Calculated properties

Compound	Space group	Case	Method	Remark	ΔE_f [eV]
Si5Ge3Sn2	Cm	neutral Sn vacancy (next to 4 Ge), 30-atom cell, from the pure elements	PBEsol	-	2.31
PdRuSi2Y	I-4m2, No. 119	neutral H interstitial, 25-atom cell, from the pure elements	HSE06	doubtful: it includes the strain energy of another functional's geometry	0.23
MoPd6Zn	P4/mmm, No. 123	neutral Mo-on-Zn antisite defect, 32-atom cell, from the pure elements	WC	doubtful: it includes the strain energy of another functional's geometry	2.19
Ge4IrLa2Ni3	P4mm, No. 99	neutral Ni vacancy (4-fold site), 30-atom cell, from the pure elements	PET-OMat-S (machine-learned potential)	-	0.79
SV2	P4/nmm, No. 129	neutral S vacancy, 24-atom cell, V-rich	mBEEF	doubtful: it includes the strain energy of another functional's geometry	0.48
Ba2Se3	Cmc21, No. 36	neutral Se vacancy (site 3 of 3), 30-atom cell, Se-rich	r²SCAN+D3(BJ)+SOC	doubtful: it includes the strain energy of another functional's geometry	0.55
F6GaNiTl	P312, No. 149	neutral Li interstitial, 27-atom cell, from the pure elements	r²SCAN+rVV10	-	-0.93
Zr3HfO8	Pmm2	neutral O vacancy (site 2 of 6), 24-atom cell, from the pure elements	MACE-MPA-0+D3(BJ) (machine-learned potential)	-	5.88
La6YS8	I4/mmm	neutral Y interstitial, 30-atom cell, from the pure elements	PBEsol	-	-1.68
Mo8Si6TaV	C2, No. 5	neutral Si vacancy (next to 8 Mo and 2 Si), 32-atom cell, from the pure elements	MS-B86bl	doubtful: it includes the strain energy of another functional's geometry	2.33
Ca2AlNbO6	P21/c	neutral O interstitial, 40-atom cell, from the pure elements	PBEsol	-	1.53
In3RuY	Pm-3m, No. 221	neutral Y vacancy, 30-atom cell, from the pure elements	PBEsol	-	2.10
ordered In0.375Ga0.25Al0.375P	Pm, No. 6	neutral P-on-Ga antisite defect (site 1 of 2), 32-atom cell, from the pure elements	LDA	doubtful: it includes the strain energy of another functional's geometry	2.28
CaCdPd	Pnma, No. 62	neutral Pd-on-Cd antisite defect, 24-atom cell, from the pure elements	r2SCAN	-	0.08
Cd5S2Te4Zn	P1, No. 1	neutral O interstitial, 24-atom cell, from the pure elements	HSE06	-	-0.22
N3WY	Cmcm, No. 63	neutral W self-interstitial, 30-atom cell, from the pure elements	HSE06	doubtful: it includes the strain energy of another functional's geometry	4.54
CaGe2	P-3m1, No. 164	neutral Ca vacancy (8-fold site), 36-atom cell, Ge-rich	r2SCAN	-	1.12
ordered Hf1.5Ti0.5CN	C2/m, No. 12	neutral Hf vacancy (site 4 of 4), 48-atom cell, from the pure elements	r2SCAN	-	1.85
ordered W0.5Mo0.5S1.25Te0.75	P3m1, No. 156	neutral S-on-Te antisite defect (site 2 of 3), 48-atom cell, from the pure elements	PBEsol	doubtful: it includes the strain energy of another functional's geometry	-1.63
ordered In0.5Ga0.5P0.25As0.75	Fmm2, No. 42	neutral In self-interstitial, 32-atom cell, from the pure elements	PBEsol	-	3.09
cubic CdMn7O12	-	neutral Mn vacancy (4-fold site), 40-atom cell, from the pure elements	HSE06	doubtful: it includes the strain energy of another functional's geometry	5.61
C7Hf6Nb	R-3m, No. 166	neutral C self-interstitial, 42-atom cell, from the pure elements	HSE06	doubtful: it includes the strain energy of another functional's geometry	4.16
Cu3Ir4O12	Im-3, No. 204	neutral Ir self-interstitial, 38-atom cell, from the pure elements	r2SCAN	-	3.13
AsCaNi2Si	I4mm, No. 107	neutral Ni vacancy, 25-atom cell, from the pure elements	LDA	doubtful: it includes the strain energy of another functional's geometry	1.28